DFT results

When NbSiC2 (P3m1, trigonal) (+1% biaxial strain in the (0001) plane) is calculated with PET-OMAD-S (machine-learned potential), the volume is 12.3 Å³ per atom.